| Crystal | Symmetry | Functional | Net moment [μB/atom] |
|---|---|---|---|
| YZrBi | I4/mmm | DFT (PBE) | 0.0 |
| ZnCaAsH | P4/nmm, #129 | DFT (r2SCAN) | 0.0 |